* Ba3SrTaNbSe9 (P3m1, #156): WC (remark: doubtful: it includes the strain energy of another functional's geometry) formation energy -1.32 eV per atom
* SrBiO3 (R-3, #148): DFT-PBEsol formation energy -1.88 eV per atom
* ZrTiSi (P4/nmm, #129): SCAN (remark: doubtful: it includes the strain energy of another functional's geometry) formation energy -0.81 eV per atom
* wurtzite gallium phosphide: MS-B86bl formation energy -0.40 eV per atom [experiment: GaP (cubic, F-43m): formation enthalpy -102.5 kJ/mol (298 K)]
* Ag2B2SSe3 (C2, #5): PET-OMat-S (machine-learned potential) formation energy -0.11 eV per atom
* Ni3Zn3Ga (R-3m, #166): r2SCAN+rVV10 formation energy -0.24 eV per atom
* BaHfN2 (P4/nmm, #129): r2SCAN+SOC formation energy -1.57 eV per atom
* Hg6SSeTe4 (P3m1, #156): PET-MAD-S 1.6 (machine-learned potential) formation energy -0.20 eV per atom
* Ga5P4Sb (Cm, #8): PET-OMAD-S (machine-learned potential) formation energy -0.32 eV per atom
* Cs2K2ZnP2 (R-3m, #166): DFT (LDA) formation energy -0.44 eV per atom
* LaPdCu2 (R3m): optB88-vdW formation energy -0.42 eV per atom
* AcLuTe3 (Cmcm): r2SCAN+rVV10 formation energy -1.76 eV per atom
* Au2AgCuIn2 (P-4m2, #115): r2SCAN+rVV10 formation energy -0.04 eV per atom
* Cd2Zn5S4Se3 (R3m, #160): DFT-r2SCAN formation energy -0.85 eV per atom
* VNi2Si2 (P4/mbm, #127): DFT-PBEsol formation energy -0.51 eV per atom
* GeSi9 (I-4, #82): MS1 formation energy 0.01 eV per atom
* In2Ga2AlSb5 (R3m, #160): AM05 formation energy -0.09 eV per atom
* A15 Mo3Al: DFT-HSE06 (remark: doubtful: it includes the strain energy of another functional's geometry) formation energy -0.24 eV per atom
* LaZn5P (P4/mmm, #123): DFT-PBEsol formation energy 0.03 eV per atom
* Nb2CoNi3Si4 (C222, #21): rMS-RPBEl formation energy -0.56 eV per atom
* orthorhombic Sb2Se3 (Pnma): rVV10 formation energy -0.25 eV per atom [experiment: formation enthalpy -127.7 kJ/mol (298 K)]
* InAl5N6 (P31m, #157): DFT-PBEsol formation energy -1.21 eV per atom
* WCo2Ni (P4/mmm, #123): RPA@PBEsol (remark: doubtful: it includes the strain energy of another functional's geometry) formation energy 0.08 eV per atom
* TaRu2Cu (Fm-3m, #225): DFT-HSE06 (remark: doubtful: it includes the strain energy of another functional's geometry) formation energy -0.17 eV per atom